- ordered CaAl$_{1.5}$Ga$_{2.5}$ in P2, monoclinic: DFT (LDA) (remark: doubtful: it includes the strain energy of another functional's geometry) energy difference ΔE with respect to the C222 ordered configuration 60.18 meV/atom
- NiCo$_{3}$Lu$_{2}$Si$_{4}$ in Ibam, orthorhombic, ordered, space group Ibam, 25% unlike pairs: r²SCAN+rVV10 (remark: doubtful: it includes the strain energy of another functional's geometry) energy difference ΔE with respect to the C222 ordered configuration -5.292 meV/atom
- Nb$_{2}$TaSi$_{6}$ in P1, triclinic: PET-MAD-S 1.6 (machine-learned potential) energy difference ΔE with respect to the C222 ordered configuration 0.042 meV/atom
- Mg2CdHg2Te5 in F222: CAM-B3LYP (remark: doubtful: it includes the strain energy of another functional's geometry) energy difference ΔE with respect to the C222 ordered configuration -2.686 meV/atom